Calculated properties

ωB97M-V/SMD//B3LYP-D4 predicts that the first transition state in the aqueous cleavage of the Ge-Ge bond of GeH(OH)2-GeH3 (a cluster model of germanium) by HF (3 further explicit waters, etchant at 1 mol/L, associative path; at this point: Ge-F forms and 2 H transfers) has a Wiberg bond order between the central Ge and the leaving Ge of 0.94, an IAO-derived charge of the germanium center of 1.06 e, a q_IAO(leaving Ge) of 0.25 e and a Wiberg bond index (WBI) for the incipient Ge–F bond of 0.20. r2SCAN gives Mo (molybdenum) (Im3̄m) (in uniaxial strain normal to (110), lateral lattice held) a stored elastic energy at 18% elongation of 464.1 meV atom⁻¹. r2SCAN+rVV10 predicts that a surface Co atom (bonded to 7 Si, and to Cl of the adsorbate; 0.5 Å below the adsorbate-free surface's top heavy atom) beside reacted SiHCl3 (split into Cl2Si (on Co and Si), H (on Si) and Cl (on Co and Si)) on bare CoSi2(111), ending in a Si-Co-Si trilayer (coverage 0.91 per nm²) (remark: other products may be lower) has a d_min(Co–Si) of 2.28 angstrom, a longest Co-Si bond distance of 2.38 angstrom and a Co(surface)-Cl(adsorbate) bond distance of 2.36 angstrom. rev-vdW-DF2//r2SCAN+rVV10 predicts that the reaction SiH3CH3(g) → SiH2CH3* + H* (dissociative adsorption) at the two atoms of one dimer (bare Si and bare Si) on 2×1-reconstructed clean Si(001) surface at −3.0% biaxial in-plane strain (2.22 nm² cell) (remark: r2SCAN+rVV10 missed its lab check on barriers) has a ΔE‡ (from the adsorbed state) of 0.39 eV, an apparent barrier referenced to separated reactants of -0.13 eV and an activation energy for the back reaction of 1.94 eV. r2SCAN predicts that an O atom (bonded to 2 In, 1 Ga and 1 Zn; 2.88 Å from the defect) at an O vacancy (charge 0; the missing O was bonded to 2 In and 1 Ga; nearest metals Ga at 1.6 Å, In at 1.8 Å, In at 2.4 Å, Ga at 3.3 Å and Zn at 3.4 Å) in melt-quenched amorphous InGaZnO₄ (quench rate 3 K/ps) (remark: not checked against measurements; a learned potential made the glass; with the core hole its sign may differ) has an initial-state O 1s core-level shift (CLS) from the mean O binding energy in the defect-free film of 0.18 eV and an initial-state O 1s core-level binding energy shift relative to the same atom in the defect-free structure of 0.00 eV. optB88-vdW//rev-vdW-DF2 predicts that *CH₂CHCHCH₂O → *CH₂CHCHCH₂ + *O over Rh(211) (remark: the same calculation in rev-vdW-DF2 missed its lab check) has an activation barrier relative to the adsorbed reactant of 0.76 eV. r2SCAN+rVV10 gives a Cl atom (in Cl3MoO; bonded to Mo, and to Al of the surface; one of 3 alike) of the adsorbed product of the step MoOCl4 → MoOCl3* + Cl* on bare Al(111) (coverage 0.91 per nm²) (remark: the product may have lower forms) a r(Cl-Mo) of 2.47 angstrom, an adsorbate–surface Cl–Al bond length of 2.34 angstrom and a z coordinate relative to the highest non-hydrogen atom of the slab without adsorbate of 2.6 angstrom. scalar-relativistic r2SCAN predicts that a two-atom system of uncharged Cu and Ge in free space (lowest electronic state found, the interaction energy over the bare nuclei's repulsion) (remark: not checked against measurements) has a φ(r = 1.2 Å) of 0.00309, a φ(r = 1.3 Å) of 0.00201, a φ(r = 1.4 Å) of 0.00126, a φ(r = 1.5 Å) of 0.000739, a φ(r = 1.6 Å) of 0.000357 and a φ(r = 1.8 Å) of -0.000103. HSE06 on r2SCAN+rVV10 geometries gives a slab model of the monoclinic HfO₂ (100) surface (P21/c, free-standing, 6 cation layers) (with 2 HCl taken up on each face per 27 Å² cell) (remark: not checked against measurements) a surface formation energy (mean of both faces, relative to the crystal and free HCl at 0 K) of -0.05 J/m^2, a relative energy ΔE taking the bulk m-phase (P21/c) and isolated HCl at 0 K as zero of -13.5 meV per cation and an E_ads per HCl on the clean slab (negative if exothermic) of -1.587 eV. r2SCAN gives TiN (Fm-3m) (in uniaxial strain normal to (111), lateral lattice held) a stored elastic energy at 1.2% elongation of 2.4 meV atom⁻¹, a stored elastic energy at 3% elongation of 14.1 meV atom⁻¹, a stored elastic energy at 6% elongation of 53.8 meV atom⁻¹, a stored elastic energy at 9% elongation of 116.2 meV atom⁻¹ and a stored elastic energy at 12% elongation of 198.9 meV atom⁻¹. r2SCAN+rVV10 predicts that lone aluminum atom on a free-standing one-layer 1T-HfSe₂ membrane with two Se vacancies, one in each face and as near each other as possible (where it lands, in a periodic sheet of 46 atoms) (remark: the spin state depends on the k-mesh) has a highest occupied level relative to vacuum on the atom side of -4.89 eV and an ε_LUMO relative to E_vac on the atom's side of -4.74 eV. harmonic transition-state theory on r2SCAN+rVV10//rev-vdW-DF2 predicts that the surface step CHC* + O* → C2* + OH* on the (111) face of nickel (remark: the same calculation in rev-vdW-DF2 missed its lab check on barriers) has a log10 of the forward rate constant in site⁻¹ s⁻¹ at 200 °C and unit coverages of -0.4, a log10 of the forward rate constant in site⁻¹ s⁻¹ at 300 °C and unit coverages of 2.0, a log10 of the forward rate constant in site⁻¹ s⁻¹ at 400 °C and unit coverages of 3.8 and a log10 of the backward rate constant in site⁻¹ s⁻¹ at 300 °C and unit coverages of 5.8.